DFT results

Formula & Space group & Method & Crystal density [g cm⁻³] & Cohesive energy E$_{c}$ [eV/atom] \\
\hline
In2Se5 & C2 & r2SCAN+rVV10 & 5.26 & 3.13 \\